Simulation summary

Cu2 O3 Sr1 (space group Cmmm, No. 65) by r²SCAN → occupation n_3d per Cu atom 9.2, barycentre of the filled part of the Cu 3d band referenced to the valence band edge E_v -2.62 eV, occupation n_2p per O atom 5.2, barycentre of the filled part of the O 2p band referenced to the valence band edge E_v -3.28 eV
Bi1 H1 I3 K1 O10 (space group P-1, No. 2) by r²SCAN → average atomic basin volume of potassium from Bader analysis 18.7 Å^3, average atomic basin volume of bismuth from Bader analysis 18.2 Å^3, average atomic basin volume of hydrogen from Bader analysis 2.6 Å^3, average atomic basin volume of iodine from Bader analysis 16.7 Å^3, average atomic basin volume of oxygen from Bader analysis 16.0 Å^3